Calculated properties

Task: estimate the PET-OMat-S (machine-learned potential) result for the (010) surface of calcium diantimonide (CaSb2) (P21/m) (film thickness 4.3 Å).
Answer: surface energy γ 0.43 J/m²

Task: estimate the SevenNet-0 (machine-learned potential) result for the (111) surface of fluorite-type barium fluoride (film thickness 3.6 Å).
Answer: surface energy γ 0.32 J/m²
Experimentally, it has a surface energy of 0.28 J/m² ((111) face, cleavage).

Task: estimate the DFT-LDA result for the (111) surface of PdMg3 (Pm-3m) (film thickness 4.8 Å) (remark: doubtful: it includes the strain energy of another functional's geometry).
Answer: surface energy γ 1.06 J/m²

Task: estimate the DFT (PBEsol) result for the (100) surface of Nb2C (Pnma) (21.7 Å film).
Answer: surface energy γ 3.44 J/m²